bare Mo(110) vs. methylated a-SiO₂ as a SiOCH model (2.8 nm⁻² Si-CH₃, 1.4 nm⁻² OH), initial uptake of MoO2Cl2 after the inhibitor (dimethylamino)trimethylsilane (100 Pa; a full layer wherever it stays), partial pressure of the precursor: 10 Pa by transition-state theory on r2SCAN+rVV10 (no better than guessing on published processes) (remark: this method missed its lab check on sticking probabilities; first steps on ideal surfaces, not a film's selectivity; one patch of a glass that a learned potential made; the slab may have a lower form; this approach missed its lab check on selectivity; uptake on Mo(110) may be too high) -> log10 uptake rate on Mo(110) minus log10 uptake rate on SiOCH at 250 °C 10.1, log10 uptake rate on Mo(110) minus log10 uptake rate on SiOCH at 400 °C 8.8, log10 uptake rate on Mo(110) minus log10 uptake rate on SiOCH at 550 °C 7.9